Ag₂AuPdSc₂ (Amm2) / RPA@r2SCAN / formation energy referenced to the I4mm phases of ScAuAg and ScPdAg: 0.798 meV atom⁻¹